## Al4Ca [I4/mmm], defect pair of O in an interstitial position and a Ca monovacancy
r²SCAN results
remark: not checked against measurements
relative formation energy of O (most stable site = 0) under extreme Al-rich conditions, at which a native defect forms at no energy cost: 0.09 eV
relative formation energy of O (most stable site = 0) under extreme Ca-rich conditions, at which a native defect forms at no energy cost: 3.29 eV
ΔEf relative to the most stable O site (midpoint chemical potentials): 1.53 eV

## Ni2Si [Pnma], interstitial O next to a vacancy of Si
r²SCAN results
remark: not checked against measurements
relative formation energy of O (most stable site = 0) under extreme Ni-rich conditions, at which a native defect forms at no energy cost: 0.00 eV
relative formation energy of O (most stable site = 0) under extreme Si-rich conditions, at which a native defect forms at no energy cost: 2.95 eV
ΔEf relative to the most stable O site (midpoint chemical potentials): 1.27 eV